DFT results

When the reaction RuO(dmpd)* → RuO* + dmpd* on Ru(10-11) (dmpd: 2,4-dimethylpentadienyl) is calculated with RPBE//rev-vdW-DF2, the transition-state energy relative to the adsorbed reactant is 0.72 eV.